Calculated properties

Calculations on tetragonal Pt$_{4}$SO$_{3}$ (space group No. 121) with rSCAN (remark: doubtful: it includes the strain energy of another functional's geometry) yield an E$_{mix}$ (ref. PtS and PtO, both P42/mmc) of 9.822 meV per atom.